DFT results

Within DFT (r2SCAN), a palladium-on-rhodium substitution (Pd_Rh) (next to 12 Rh) in Rh7Y (Fm-3m, no. 225) (substituted fraction x = 1/28) is found to have a substitution energy of 0.29 eV.

A cadmium-on-indium substitution (Cd_In) (site 1 of 2) in InScYN3 (C2, no. 5) (substituted fraction x = 1/6) was studied in PET-OMat-S (machine-learned potential), where its substitution energy equals 0.99 eV.

A chromium-on-magnesium substitution (Cr_Mg) (site 1 of 2) in β-MoMgO4 (C2/m, no. 12) (substituted fraction x = 1/4) was studied in DFT (r2SCAN), where its lattice constant a equals 10.30 Å, its lattice constant b equals 9.313 Å, its lattice constant c equals 7.024 Å, its mean distance from the doped site to its 6 nearest neighbours equals 2.084 Å and its change in volume per atom equals 0.077 %.

Within DFT (PBEsol), a neutral vacancy on the platinum sublattice (V_Pt) (site 4 of 4) in Pt7MgCa2P3 (I-4m2, no. 119) (26-atom simulation cell) is found to have a density of states within about 0.4 eV of the Fermi level of 0.387 states/eV per atom.

The (100) surface of BaCuSeF (P4/nmm) (6.2 Å film) was studied in DFT (r2SCAN), where its calculated band gap equals 1.00 eV. Experimentally, BaCuSeF (P4/nmm) has a band gap of 3.0 eV (298 K, bulk, undoped).

Se substituting for As (site 1 of 2) in Y4As3Sb (Cmmm) (1 in 12) was studied in HSE12s, where its density of states within about 0.4 eV of the Fermi level equals 0.104 states/eV per atom.

A neutral vacancy on the arsenic sublattice (V_As) (site 1 of 3) in Ga8As3Sb5 (P1, no. 1) (32-atom simulation cell, with respect to the elemental phases) was studied in DFT (PBEsol), where its formation energy equals 2.52 eV.

CaRb2Br4 (C2/m, no. 12) was studied in DFT-LDA, where its transverse speed of sound in a polycrystal equals 1.780 km/s and its elastic Debye temperature equals 185.2 K.